When Na2ReF7 in C2/c is calculated with r2SCAN shifted to the HSE06 gap, the energy at which direct absorption first reaches 1 per micrometre is 3.73 eV, the computed onset energy in excess of the band gap Eg is 0.05 eV, the energy at which direct absorption first reaches 10 per micrometre is 7.14 eV, the absorption coefficient at 589 nm from direct transitions is 0.00 per μm and the ideal solar cell efficiency for a 0.5 μm thick absorber with direct absorption only is 0.3 %.

We ran r2SCAN shifted to the HSE06 gap with spin–orbit coupling on Na2Li8U11W2O44 in P-1 and found that its energy at which direct absorption first reaches 1 per micrometre is 3.39 eV, its computed onset energy in excess of the band gap Eg is 0.45 eV, its energy at which direct absorption first reaches 10 per micrometre is 4.05 eV, its absorption coefficient at 589 nm from direct transitions is 0.00 per μm and its ideal solar cell efficiency for a 0.5 μm thick absorber with direct absorption only is 2.1 %.

We ran r2SCAN shifted to the HSE06 gap on K2(N3)I in P4/mbm and found that its energy at which direct absorption first reaches 1 per micrometre is 5.39 eV, its computed onset energy in excess of the band gap Eg is 0.31 eV, its energy at which direct absorption first reaches 10 per micrometre is 5.79 eV, its absorption coefficient at 589 nm from direct transitions is 0.00 per μm and its ideal solar cell efficiency for a 0.5 μm thick absorber with direct absorption only is 0.0 %.

We ran r2SCAN+U+rVV10 shifted to the HSE06 gap on K3Na3VBr8 in R-3m and found that its energy at which direct absorption first reaches 1 per micrometre is 5.89 eV, its computed onset energy in excess of the band gap Eg is 1.85 eV, its energy at which direct absorption first reaches 10 per micrometre is 6.07 eV, its absorption coefficient at 589 nm from direct transitions is 0.00 per μm and its ideal solar cell efficiency for a 0.5 μm thick absorber with direct absorption only is 0.0 %.